Calculated properties

[r²SCAN+rVV10] GeH4 adsorbed on Si(110), with one H on each top Si atom, coverage 0.80 per nm², intact: Q_Bader(adsorbate), net = 0.00 e, E_vac(after adsorption) − E_vac(before adsorption) = -0.01 eV
[r²SCAN+rVV10] amorphous HfO2 surface with an OH density of 6.7 nm⁻², reaction O-H* + MoO2Cl2 → O-MoO2Cl* + HCl at a full inhibitor layer of 3-hexyne (bound by hexyne + H* → C6H11*; 2.5 per nm²), 1.19 nm² cell (remark: not checked against measurements; one patch of a glass that a learned potential made): overall reaction energy, separated reactants to separated products = 0.38 eV
[RPBE-D3//r²SCAN+rVV10] PhEt adsorbed on α-cristobalite SiO2(101) with 4.9 single silanols per nm², coverage 0.61 per nm², intact (remark: the same calculation in r2SCAN+rVV10 missed its lab check): Ead (negative values indicate attraction to the surface) = -0.65 eV
[r²SCAN ΔSCF on r²SCAN+rVV10 geometries] clean Ru(0001), surface Ru atom (bonded to H and 9 Ru; level with the adsorbate-free surface's top heavy atom; one of 4 alike) beside reacted Si2H6 (split into H2Si2 (on Ru) and 4 × H (on Ru)), coverage 0.99 per nm² (remark: its lab check passed, but had no case like this; other products may be lower): Ru 3d5/2 core-electron binding energy (CEBE) from EF on a scale anchored to one measured line = 279.69 eV, XPS chemical shift of Ru 3d5/2 from the substrate component = -0.30 eV, initial-state contribution to the Ru 3d5/2 core-level shift relative to the substrate peak = -0.24 eV, final-state relaxation term in BE(Ru 3d5/2) − BE(substrate Ru 3d5/2) = -0.06 eV
[HSE06 on r²SCAN geometries] amorphous InGaZnO4 (cooled at 3 K/ps), O atom (bonded to 1 In, 1 Ga and 2 Zn at 1.89 to 2.08 Å), defect-free, quenched sample 5 (remark: such values missed their lab check; a learned potential made the glass): ¹⁷O quadrupole coupling C_Q (eQV_zz/h) = 3.59 MHz
[rev-vdW-DF2] CHCO adsorbed on the Ir(211) surface (remark: this method missed its lab check): formation energy E_f with respect to gaseous CH4, H2O and H2 = 1.86 eV
[HSE06-D3(BJ)//r²SCAN+rVV10] H/GaN(0001) (adsorbed H outside the reacting site, 1 Mg atom in the nearest like top-layer site not bonded to it), reaction NH2* + H* → NH3(g) (recombinative desorption) at two neighbouring top atoms (Ga-NH2 and Ga-H), H on three top atoms in four, 1.05 nm² cell (remark: not checked against measurements; its electronic state is in doubt; the surface rearranged as it relaxed): ΔE_rxn (separated products) = -0.23 eV, energy of reaction to the adsorbed products (desorption not included) = -1.70 eV
[r²SCAN+rVV10] Be/Ge co-substituted wurtzite GaN with cation-site fractions of 8.33% Be and 8.33% Ge, stress-free, one quasi-random Ga40Be4Ge4N48 cell, single domain (remark: not checked against measurements): stress-form piezoelectric constant (e33) = 0.67 C/m², stress-form piezoelectric constant (e31) = -0.40 C/m², stress-form piezoelectric constant (e15) = -0.26 C/m², piezoelectric stress constant e31,f of a clamped thin film = -0.56 C/m²
[r²SCAN+rVV10] clean Mo(110), reaction phenol → C6H5O* + H* (by C-H scission), 1.12 nm² cell (remark: this method missed its lab check on barriers): ΔE‡ (from the adsorbed state) = 0.95 eV, ΔETS (vs. separated reactants) = -2.05 eV
[r²SCAN+rVV10//rev-vdW-DF2] Si2H6* dissociation to SiH3SiH2* + H* over Cl-precovered (10.3 nm⁻²), Si-terminated C54-TiSi2(111), 1.36 nm² cell (remark: the same calculation in rev-vdW-DF2 missed its lab check on clean surfaces' barriers; the surface itself rearranges; the layer rearranges into a lower form than its reference; an adsorbed state may be short-lived; the layer rearranges into a higher form than its reference, and a lower one may exist; the layer has a lower arrangement that the search missed; the barrier may be too high, as the path starts above the reactants' lowest state; counts from the reactant's rearranged layer; the top may be too high, as its layer is in a higher form than the reactant's; may include a further rebuilding of the surface): reverse barrier referenced to the products adsorbed separately = 2.04 eV
[DFT-HSE06] interstitial H in amorphous In-Ga-Zn oxide (In:Ga:Zn = 2:2:1), 168-atom sample no. 2, Fermi level at the conduction band minimum, against ½H2 (remark: a learned potential made the glass; the activation energy is too high, to judge by measurements): formation energy of the most stable site plus percolation barrier for migration, charge +1 = 0.24 eV
[RPBE//rev-vdW-DF2] an adlayer of CH3O on Ru/Si-terminated CsCl-type RuSi(110), 0.97 nm² cell (remark: not checked against measurements; the surface itself rearranges): adlayer energy of formation normalized per adsorbate, 9.3 adsorbates per nm², reference gases CH4, H2O and H2 = 1.68 eV
[PBEsol on r²SCAN+rVV10 geometries] anatase TiO2 (112) (bulk I41/amd, free-standing slab, 6 cation layers), with 1 H2O taken up on each face per 29 Å² cell (remark: not checked against measurements; these methods wrongly put other TiO2 phases below rutile): ΔE vs. bulk rutile (P42/mnm) + free H2O at 0 K = 2.1 meV per cation, ΔE_bulk of the parent crystal vs. rutile (P42/mnm) = -63.4 meV per cation